An ordered alloy with Sn substituting for 1 of 2 Ge atoms in Ge (Fd-3m, No. 227) (neutral GeSn cell of symmetry F-43m) was studied in r²SCAN (remark: good to about 1 Å³), where its volume difference from the pure host crystal per tin atom equals 11.8 Å^3.